Calculations on scheelite-type sodium periodate with BLYP yield a calculated bandgap of 1.78 eV.
Calculations on α-tungsten hexachloride with PBE+D3 yield a calculated bandgap of 1.67 eV.